compound & symmetry & system & functional & magnetic moment per atom [μ_B/atom] \\
\hline
MnNi$_5$ & Cmmm, #65 & (100)-oriented surface, 7.0 Å film & vdW-DF2 & 1.08 \\
MnVSb$_2$O$_8$ & Cmmm, #65 & (100)-oriented surface, 9.7 Å film & r2SCAN+rVV10 & 0.28 \\